DFT results

Q: What does TASK give for interstitial O near the interface of amorphous Al2O3 on bixbyite In2O3(001) (0.0 Å into the amorphous Al2O3 from interface 2, bonded to 1 Al + 1 In + 1 O at charge +2, bonded to 4 In at charge -2) (remark: one site in one model; a metastable level in HSE06; the glass itself may hold the carrier; the same calculation in HSE06 missed its lab check)?
A: The thermodynamic charge transition level ε(+1/0) above the valence-band maximum of bixbyite In2O3 is 0.72 eV.